First-principles data

GGA-PBEsol gives NbTaN2 (Pmm2) an energy of formation of -1.37 eV/atom.
r²SCAN gives BiNaF6(001) surface (Fm-3m) (t_film = 8.6 Å) a surface energy of 0.11 J/m2.